Simulation summary

low-density a-InGaZnO₄ (ρ = 4.75 g/cm³), O atom (neighbours Zn at 1.92 Å (which has 4 O), In at 2.00 Å (4 O), In at 2.08 Å (5 O); 2.39 Å from the defect) at an O vacancy (charge +2; the missing O was bonded to 3 In; nearest metals In at 2.4 Å, In at 2.6 Å, In at 2.9 Å, Zn at 3.1 Å and In at 4.0 Å), broadening width 1 eV, energies corrected to reproduce the experimental peak in ZnO
functional: LAK with a full core hole on r²SCAN geometries
remark: not checked against measurements; a learned potential made the glass
O K-edge absorption cross section at the 1st of 4 peaks: 0.28 Mb
oxygen K-edge photoabsorption cross section at peak 2 of 4: 0.86 Mb
O K-edge absorption cross section at the 3rd of 4 peaks: 0.85 Mb
O K-edge NEXAFS peak height (absolute cross section, 4th of 4 peaks): 0.43 Mb